| compound | symmetry | theory | E_form [eV per atom] |
|---|---|---|---|
| Er2Te4O11 | C2/c | r2SCAN | -2.02 |